Computed values

Within DFT (PBE), the marcasite FeTe2(001) surface (space group Pnnm, #58) (5.8 Å thick) (remark: doubtful: it includes the strain energy of another functional's geometry) is found to have a specific surface energy of 1.35 J m-2.
the TiO2(001) surface (space group Pnma, #62) (9.0 Å thick) was studied in DFT (PBEsol), where its specific surface energy equals 0.79 J m-2. Experiment gives TiO2 (rutile, P42/mnm) a mean surface energy of 2.2 J/m² (anhydrous surface).
Within BLYP, the Ga2CO(11-20) surface (space group P3m1, #156) (5.0 Å thick) (remark: doubtful: it includes the strain energy of another functional's geometry) is found to have a specific surface energy of 1.07 J m-2.
Within DFT (r2SCAN), the orthorhombic perovskite SrZrO3(001) surface (space group Pnma, #62) (5.8 Å thick) is found to have a specific surface energy of 1.22 J m-2.
the K2MoCl6(111) surface (space group Fm-3m, #225) (5.6 Å thick) was studied in DFT (PBEsol), where its specific surface energy equals 0.07 J m-2.
the LiMg2(10-10) surface (space group P-3m1, #164) (5.5 Å thick) was studied in PET-OMAD-S (machine-learned potential), where its specific surface energy equals 0.60 J m-2.
Within SevenNet-l3i5 (machine-learned potential), the (001) surface of gamma-SnF2 (space group P41212) (10.3 Å film) is found to have a specific surface energy of 0.15 J m-2.
Within MACE-MPA-0 (machine-learned potential), the (100) surface of AuCuBi (space group P4/nmm) (4.2 Å film) is found to have a specific surface energy of 0.58 J m-2.
the HgLi3(110) surface (space group Fm-3m, #225) (4.6 Å thick) was studied in PET-OMAD-S (machine-learned potential), where its specific surface energy equals 0.55 J m-2.
the SiSn(11-20) surface (space group P6_3/mmc, #194) (7.6 Å thick) was studied in DFT (PBE) (remark: doubtful: it includes the strain energy of another functional's geometry), where its specific surface energy equals 0.57 J m-2.
Within MACE-MPA-0 (machine-learned potential), the (11-20) surface of YAlO3 (space group R-3c) (10.5 Å film) is found to have a specific surface energy of 1.18 J m-2.
Within DFT (PBEsol), the SnSiO4(010) surface (space group Cmmm, #65) (6.4 Å thick) is found to have a specific surface energy of 1.07 J m-2.
Within EAM (force field), the Au3Cu(110) surface (space group P4/mmm, #123) (4.1 Å thick) is found to have a specific surface energy of 1.48 J m-2.
the InTl2GaSe4(110) surface (space group P2/m, #10) (10.2 Å thick) was studied in DFT (PBEsol), where its specific surface energy equals 0.27 J m-2.
The (100) surface of Pd2GeSi (space group P21) (14.8 Å film) was studied in DFT (PBEsol), where its specific surface energy equals 0.82 J m-2.
Within DFT (PBE), the YTlGe(010) surface (space group Cmcm, #63) (10.3 Å thick) is found to have a specific surface energy of 0.87 J m-2.
Within DFT-LDA, the B2 NiAl(110) surface (space group Pm-3m, #221) (6.0 Å thick) is found to have a specific surface energy of 1.88 J m-2.
the rutile HfO2(001) surface (6.4 Å thick) was studied in DFT (PBE), where its specific surface energy equals 1.53 J m-2.
Within revPBE, the CaGaGeH(11-20) surface (space group P3m1, #156) (10.4 Å thick) (remark: doubtful: it includes the strain energy of another functional's geometry) is found to have a specific surface energy of 0.60 J m-2.
Within DFT (r2SCAN), a (001)-oriented surface of stishovite (SiO2) (8.0 Å thick) (remark: doubtful: it includes the strain energy of another functional's geometry) is found to have a specific surface energy of 2.85 J m-2. Measurements on SiO2 (phase not stated) find a mean surface energy of 0.3 J/m².
Within MACE-MPA-0 (machine-learned potential), the (100) surface of TiNiSi2 (space group Pmn21) (7.6 Å film) is found to have a specific surface energy of 1.61 J m-2.
Within DFT (r2SCAN), the (11-20) surface of In3AsSb2 (space group P-3m1) (6.2 Å film) (remark: doubtful: it includes the strain energy of another functional's geometry) is found to have a specific surface energy of 0.61 J m-2.
Within EAM (force field), the FeCo2Pt(110) surface (space group Pmmm, #47) (6.3 Å thick) is found to have a specific surface energy of 2.25 J m-2.
Within r2SCAN+D3(BJ)-ATM, the Zn4S3Se(11-20) surface (space group P3m1, #156) (9.6 Å thick) (remark: doubtful: it includes the strain energy of another functional's geometry) is found to have a specific surface energy of 0.56 J m-2.